Simulation summary

ordered InP0.6As0.4 (No. 44) by r²SCAN => average volume per atom 26.8 Å^3/atom